First-principles data

Within r2SCAN+rVV10, the reaction Zn-O + H2S → Zn-SH + H-O of one molecule with one Zn-O bond in amorphous phase of InGaZnO4 (at one 2.06 Å bond picked as typical, with the attacked Zn bonded to 5 O, and the leaving O to 1 Ga, 1 Zn and 2 In at angles of 95°, 104° and 125° to the bond, in the product) (remark: a learned potential made the glass; other bonds change too; the molecule falls apart with no barrier) is found to have a net charge on the attacked Zn by Bader partitioning of 1.25 e, a Bader charge of the leaving oxygen of -1.30 e, a net Bader charge on the reacting molecule's S of -0.55 e and an AIM charge on the hydrogen atom being transferred of 0.59 e.
Within r2SCAN+rVV10, the reaction Zn-O + HCl → Zn-Cl + H-O of one molecule with one Zn-O bond in amorphous phase of ZnSnO3 (at one 2.01 Å bond picked for a low transition state, with the attacked Zn bonded to 4 O, and the leaving O to 2 Sn and 1 Zn at angles of 98° and 132° to the bond, before the molecule comes) (remark: a learned potential made the glass) is found to have a net charge on the attacked Zn by Bader partitioning of 1.34 e and a Bader charge of the leaving oxygen of -1.28 e.